[r2SCAN+rVV10 with HSE06 band edges] Cd(0001) on In2O3(0001) (corundum structure): Schottky barrier Φn = -0.46 eV
[r2SCAN+rVV10] hexagonal zinc(0001)/orthorhombic Cu2SnTe3(010) junction: work of separation = 0.54 J/m², shortest distance across the interface = 2.54 Å, ΔΦ (Zn relative to Cu2SnTe3) = -0.32 eV
[r2SCAN+rVV10] cubic niobium-tin(111)/cubic ceria(111) junction (remark: this method failed a lab check: work of separation): work of separation = 2.38 J/m²
[r2SCAN+rVV10] tetragonal VNi3(112)/rhombohedral antimony(0001) junction: work of separation = 1.90 J/m², shortest distance across the interface = 2.51 Å, ΔΦ (VNi3 relative to Sb) = 0.88 eV